Computed values

Q: What does rev-vdW-DF2 give for the reaction Ru(PhEt)(chd)* → Ru(PhEt)* + chd* on Ru(0001) precovered with 5.0 O per nm² (1.59 nm² cell, PhEt: ethylbenzene, chd: 1,3-cyclohexadiene) (remark: DFT didn't follow the whole path)?
A: The TS Ru···C distance (bond cleavage) is 3.48 Å, the magnitude of the imaginary frequency at the transition state in the rigid-slab approximation is 194 cm-1, the Q_ads^TS (Bader, net) is -0.03 e and the ΔE_ZPE‡ for the forward reaction is -0.14 eV.